Computed values

| Compound | Case | Method | Remark | Result |
|---|---|---|---|---|
| p(2×1)-O/W(110) (0.5 ML, threefold hollow) | surface W atom (bonded to 2 O and 10 W, and to Zn of the adsorbate; 1.2 Å below the adsorbate-free surface's top heavy atom) beside the adsorbed product of the step ZnEt2 → ZnEt* + Et*, surface concentration Γ = 0.88 nm⁻² | RPBE ΔSCF on r²SCAN+rVV10 geometries | its lab check passed, but had no case like this; the product may have lower forms | binding energy of the W 4f7/2 photoemission line (zero at the Fermi level, calibrated using one measured line) 31.68 eV; ΔBE(W 4f7/2) vs. the substrate peak 0.28 eV |
| bare Mo(110) | W atom (in Cl2W; bonded to 2 Cl, and to 4 Mo of the surface) of reacted WCl6 (split into Cl2W (on Mo) and 4 × Cl (on Mo)), coverage 0.89 per nm² | PBEsol ΔSCF on r²SCAN+rVV10 geometries | its lab check passed, but had no case like this; its calibration, in a metal, may not carry over; other products may be lower; less sure for a transition metal in a compound | binding energy of the W 4f7/2 photoemission line (zero at the Fermi level, calibrated using one measured line) 31.17 eV |
| clean Ir(111) surface | W atom (bonded to 4 N, and to Ir of the surface) of intact adsorbed W(NtBu)2(NMe2)2, surface concentration Γ = 0.63 nm⁻² | PBEsol ΔSCF on r²SCAN+rVV10 geometries | its lab check passed, but had no case like this; its calibration, in a metal, may not carry over; less sure for a transition metal in a compound | binding energy of the W 4f7/2 photoemission line (zero at the Fermi level, calibrated using one measured line) 32.35 eV |
| amorphous HfO2 with a surface OH density of 6.7 nm⁻² | W atom (in Cl5W; bonded to 5 Cl, and to O of the surface) of reacted WCl6 (split into Cl5W (on Hf and O) and Cl (on Hf)), surface concentration Γ = 0.84 nm⁻² | PBEsol ΔSCF on r²SCAN+rVV10 geometries | its lab check passed, but had no case like this; one small patch, and a learned potential made the glass; its calibration, in a metal, may not carry over; other products may be lower; less sure, as electrons probably drifted into a level that the hole pulls down; functionals disagree widely; less sure for a transition metal in a compound | W 4f7/2 core ionization energy (relative to the vacuum level of the surface with no adsorbate, calibrated using one experimental peak) 40.18 eV |
| hydroxylated wurtzite ZnO(10-10) with 3.0 terminal OH, 3.0 bridging OH and 3.0 H2O per nm² | W atom (in F5W; bonded to 5 F, and to O of the surface) of the adsorbed product of the step O-H* + WF6 → O-WF5* + HF, surface concentration Γ = 0.75 nm⁻² | PBEsol ΔSCF on r²SCAN+rVV10 geometries | its lab check passed, but had no case like this; its calibration, in a metal, may not carry over; the product may have lower forms; less sure, as electrons probably drifted into a level that the hole pulls down; functionals disagree widely; less sure for a transition metal in a compound | W 4f7/2 core ionization energy (relative to the vacuum level of the surface with no adsorbate, calibrated using one experimental peak) 41.42 eV |